When Ti3(BO3)4 (space group R-3) is calculated with HSE06, the calculated E_g^dir is 3.75 eV.
When AuGa15As15I (space group Cm) is calculated with r2SCANh, the calculated bandgap energy is 0.9 eV.
We ran r²SCAN on Bi2NiPd4Te4 (0001) (space group P3m1) (treated as non-magnetic) and found that its surface energy per unit area is 0.2 J/m2.
We ran r2SCAN+rVV10 on Mg2In12Sn10PTe23 (space group Imm2) and found that its calculated density is 6.46 g/cc, its cohesion energy is 3.09 eV/atom and its total DOS at the Fermi energy is 0.326 per eV per atom.
When Hf4Ru3Rh (space group Im-3m) is calculated with r²SCAN, the calculated density is 13.74 g/cc, the cohesion energy is 7.08 eV/atom and the total DOS at the Fermi energy is 0.486 per eV per atom.
When ReSeS (rhenium sulfide selenide) (space group F-43m) is calculated with HSE06 with spin-orbit coupling, the minimum direct gap minus fundamental gap from HSE06 with spin-orbit coupling is 0.43 eV and the spin–orbit lowering of the HSE06 gap E_g is 0.05 eV.
We ran r²SCAN on Zr3Ni (010) (space group Pnma) (treated as non-magnetic) and found that its surface energy per unit area is 2.0 J/m2.
We ran r²SCAN on Sc3ZrC2NHF (space group R3m) and found that its mean specific surface energy of the Wulff polyhedron is 0.55 J/m2, its Wulff area ratio A_{hkl}/A_total for the dominant form is 72 %, its flatness of the Wulff polyhedron is 5.49, its elongation of the equilibrium crystal habit is 1, its Wadell sphericity of the Wulff polyhedron is 0.56 and its energy of formation of a 5 nm nanocrystal is -1.531 eV/atom.
We ran r²SCAN on scheelite scandium vanadate (112) and found that its surface energy per unit area is 0.9 J/m2.
We ran HSE06 with spin-orbit coupling on Ag2HgSnTe2S2 (space group C2) and found that its minimum direct gap minus fundamental gap from HSE06 with spin-orbit coupling is 0.02 eV and its spin–orbit lowering of the HSE06 gap E_g is 0.10 eV.
We ran r²SCAN on TaWC2 (space group P6_3/mmc) and found that its calculated density is 15.11 g/cc, its energy above the lowest-energy combination of other phases is 193 meV/atom, its cohesion energy is 8.03 eV/atom and its total DOS at the Fermi energy is 0.44 per eV per atom.
We ran r²SCAN on MgPdCd2 (space group I4/mmm) and found that its net spin moment is 0.0 μ_B/atom.